Computed values

formula & symmetry & functional & calculated E_gap [eV] \\
\hline
Ge3Si & P-3m1 & HSE06 & 0.82 \\